* the reaction Rh(CH2CHCH2)3* → Rh(CH2CHCH2)2(CH2CHCH)* + H* on Rh(111) precovered with 3.8 NH per nm², 1.57 nm² cell: r2SCAN+rVV10//rev-vdW-DF2 (remark: the same calculation in rev-vdW-DF2 missed its lab check on clean surfaces' barriers; the slab's lower magnetic state isn't used) activation energy (Ea) relative to the adsorbed reactant state 1.02 eV
* MoSe2 (2H polytype, P63/mmc) containing 6.7×10²⁰ I atoms per cm³ on 2.08% of its Se lattice sites, neutral dopants periodically arranged in the layered bulk, cell fixed to the undoped r2SCAN+rVV10 one, spin-orbit interaction omitted: r2SCAN on r2SCAN+rVV10 geometries (remark: the same calculation in HSE06 missed its lab check) m*_opt ∥ c (undoped host, rigid bands, same n) 0.611 m0, m*_opt ⊥ c (undoped host, rigid bands, same n) 0.715 m0
* reaction TiCpCl* → Ti(Cp)* + Cl* on Si/Ti-terminated C54-TiSi2(131) (axes a < b < c): rev-vdW-DF2 (remark: this method puts whole depositions too far uphill) ΔrE for separately adsorbed species 0.80 eV
* a-InGaZnO (In:Ga:Zn = 2:1:1), 10 O atoms (those within 4 Å of the defect) at interstitial H (charge -1; as H on metal; nearest metals In at 1.8 Å, In at 2.7 Å, Zn at 2.8 Å, Zn at 2.9 Å and Zn at 3.5 Å): r2SCAN meta-GGA (remark: not checked against measurements; a learned potential made the glass; usually not the lowest form at this charge; without the cell's charged background, about 0.2 eV higher per unit of positive charge) mean initial-state ΔEB(O 1s) relative to the same atoms with no defect -0.03 eV
* amorphous Ga2O3, O atom (neighbours Ga at 1.82 Å (which has 4 O), Ga at 1.87 Å (4 O), Ga at 2.11 Å (6 O)), defect-free, quenched sample 5: LAK ΔSCF on r2SCAN geometries (remark: not checked against measurements; a learned potential made the glass) core-electron binding energy shift ΔCEBE of O 1s from the O mean in the defect-free film 0.20 eV
* OsAl (Pm-3m), Zr diffusing by the vacancy mechanism, at an Al lattice site with a paired Al vacancy, rich limits bounded by the pure elements or by spontaneously forming vacancies, no competing compounds included: RPBE on r2SCAN geometries (remark: the same calculation in r2SCAN missed its lab check; an upper bound; diffusion in real samples may be far faster) activation energy of diffusion with equilibrium vacancies, Os-rich 5.57 eV, activation energy of diffusion with equilibrium vacancies, Al-rich 6.29 eV
* MoSe2 (2H polytype, P63/mmc) containing 3.2×10²⁰ S atoms per cm³ on 1% of its Se lattice sites, neutral dopants periodically arranged in the layered bulk, cell fixed to the undoped r2SCAN+rVV10 one, spin-orbit interaction omitted: r2SCAN on r2SCAN+rVV10 geometries (remark: not checked against measurements) electron–dopant scattering potential (rms matrix element × cell volume) for states 0.76 Å⁻¹ apart and 0.00 eV from the band edge 2 eV Å³
* Al (aluminum) (Fm-3m), Zr randomly substituted for Al, 5.8 defects per 100 lattice sites: DFT (PBEsol) ρ_calc 3.07 g/cm^3, volume change relative to the perfect crystal with the same number of lattice sites (uncertainty at least 0.5 percentage points) 2.3 %